DFT results

[r2SCAN+rVV10] amorphous SiO₂ with 4.1 OH/nm², bis(cyclopentadienyl)ruthenium adsorbed, supercell area of 1.45 nm² (remark: one patch of a glass that a learned potential made; the slab has a lower form): d(Ru_ads–H_surf), shortest = 2.59 angstrom, total Bader charge of the adsorbed molecule = 0.10 e
[r2SCAN+rVV10] amorphous Ta₂O₅ with 4.7 OH/nm², bis(cyclopentadienyl)ruthenium adsorbed, supercell area of 1.27 nm² (remark: one patch of a glass that a learned potential made; the slab has a lower form): d(Ru_ads–H_surf), shortest = 2.58 angstrom, total Bader charge of the adsorbed molecule = 0.07 e
[r2SCAN+rVV10] amorphous Al₂O₃ with 7.2 OH/nm², (1,3-cyclohexadiene)(p-cymene)ruthenium adsorbed, supercell area of 1.11 nm² (remark: includes a surface proton's move; one patch of a glass that a learned potential made; the slab has a lower form): d(Ru_ads–H_surf), shortest = 2.78 angstrom, total Bader charge of the adsorbed molecule = 0.02 e
[r2SCAN+rVV10] amorphous TiO₂ with 4.1 OH/nm², bis(2,4-dimethylpentadienyl)ruthenium adsorbed, supercell area of 1.46 nm² (remark: one patch of a glass that a learned potential made): d(Ru_ads–H_surf), shortest = 2.64 angstrom, total Bader charge of the adsorbed molecule = 0.09 e